Simulation summary

RPBE-D3//r2SCAN+rVV10 predicts that HBr adsorbed on fluorinated α-Al$_{2}$O$_{3}$(1$\bar{1}$02) with 8.2 terminal F and 8.2 bridging F per nm² (coverage 0.82 per nm², intact) (remark: not checked against measurements; the surface is metastable, as it has a lower form) has an adsorption energy (negative if bound) of -0.19 eV. r²SCAN predicts that Ti-doped ZnO (P63mc, 1.39% of Zn sites substituted, 5.9×10²⁰ cm⁻³) (periodic array of neutral dopants, at the undoped r2SCAN lattice, no spin-orbit coupling) (remark: the same calculation in HSE06 missed its lab check) has an optical bandgap increase with E$_{F}$ raised rigidly in the undoped host bands to give the same electron count of 1.353 eV, a rigid-band electron optical effective mass of the undoped host at equal carrier density of 0.470 mₑ and an unscreened ħω_p (undoped host, rigid bands, same electron concentration) of 1.86 eV.